{"compound": "gas-phase ion-pair formation e⁻ + Si(NMe2)(OH) → Si(OH)⁺ + NMe2⁻ + e⁻", "method": "PBE0-D3(BJ)//ωB97X-D3(BJ)", "remark": "not checked against measurements", "thermochemical threshold energy at 0 K [eV]": 10.23}
{"compound": "gas-phase dissociative ionization e⁻ + Hnacnac → CH3NHC(CH2)CHC(CH3)NCH3 + H⁺ + 2 e⁻", "system": "parent molecule: N,N'-dimethyl-2,4-pentanediimine (enamine)", "method": "PBE0-D3(BJ)//ωB97X-D3(BJ)", "thermochemical threshold energy at 0 K [eV]": 17.21}
{"compound": "gas-phase formation of a rearranged NSi2H6⁺ ion via e⁻ + SiH(NSi2H6) → SiH + NSi2H6⁺ + 2e⁻", "method": "PBE0-D3(BJ)//ωB97X-D3(BJ)", "remark": "not checked against measurements", "thermochemical threshold energy at 0 K [eV]": 10.36}
{"compound": "gas-phase dissociative ionization e⁻ + CoCl2(SMe2) → CoCl2 + Me2S⁺ + 2 e⁻", "method": "ωB97M-V//ωB97X-D3(BJ)", "remark": "not checked against measurements", "thermochemical threshold energy at 0 K [eV]": 9.54}
{"compound": "the gas-phase dissociative ionization e⁻ + MoMeF → MoF⁺ + CH3 + 2 e⁻", "method": "r2SCAN-D4//ωB97X-D3(BJ)", "remark": "not checked against measurements", "thermochemical threshold energy at 0 K [eV]": 10.57}
{"compound": "gas-phase dissociative ionization e⁻ + Ga(OiPr)2 → Ga(OiPr) + OiPr⁺ (rearranged) + 2 e⁻", "method": "ωB97M-V//ωB97X-D3(BJ)", "remark": "not checked against measurements", "thermochemical threshold energy at 0 K [eV]": 7.07}
{"compound": "ionizing electron–HfF2(OH) collision in the gas phase that yields the HfF2 cation, a neutral OH fragment and 2 free electrons", "method": "ωB97M-V//ωB97X-D3(BJ)", "remark": "not checked against measurements", "thermochemical threshold energy at 0 K [eV]": 13.21}
{"compound": "gas-phase dissociative electron attachment e⁻ + PO(OMe)2 → P(OMe)2 + O⁻", "method": "CCSD(T)//ωB97X-D3(BJ)", "remark": "not checked against measurements", "thermochemical threshold energy at 0 K [eV]": 3.98}